First-principles data

Formula	Space group	Theory	Electron effective mass [electron masses]
Pb2AcNaS4	I-4m2	DFT-PBEsol	0.26